Computed values

| compound | system | method | remark | impurity-induced excess boundary resistance (resistance × area) [fΩ m²] | Sharvin-corrected specific resistance [fΩ m²] | mean probability of electron backscattering at the interface [%] | conductance per area from the Landauer formula [×10¹⁵ S/m²] |
|---|---|---|---|---|---|---|---|
| H at the (114)[1-10] Σ9 STGB of fcc Rh | interstitial, 0.82 solute atoms per nm² | PBEsol + Landauer transport | the same calculation in r2SCAN missed its lab check on pure metals' clean boundaries; may not be converged | 0.005 | 0.424 | 49.9 | 1.179 |